Calculated properties

formula	system	functional	remark	E_bind (> 0 if bound) relative to interstitial H 5.8 Å into amorphous InGaZnO4, E_F at VBM (a-InGaZnO4) [eV]	binding energy of H relative to interstitial H at 5.8 Å into the amorphous InGaZnO4, positive for bound, E_F at the a-InGaZnO4 midgap [eV]
V_O–H complex near the a-HfO2/a-InGaZnO4 interface	a-InGaZnO4 side of interface 1, d = 6.3 Å	HSE	one site in one model; a nearby site is lower; a lower state of another sort isn't counted; a lower structure may be missing; the passivant doesn't stay bonded at the defect; includes a wider rearrangement of the stack; its depth differs with its charge; not checked against measurements	-0.29	-0.29